Calculated properties

r²SCAN predicts that Hf2MoCo (P4/mmm, tetragonal) has a 5d orbital population per Hf atom (occupied states) of 3.0, an occupied Hf 5d band centre relative to EF of -2.06 eV, a 4d orbital population per Mo atom (occupied states) of 5.4, an occupied Mo 4d band centre relative to EF of -1.63 eV, a 3d orbital population per Co atom (occupied states) of 7.8 and an occupied Co 3d band centre relative to EF of -2.13 eV.
r²SCAN gives Ca2BiSbO6 (R-3) a closest Sb–O contact distance of 2.00 angstrom, a closest Ca–O contact distance of 2.31 angstrom and a closest Bi–O contact distance of 2.35 angstrom.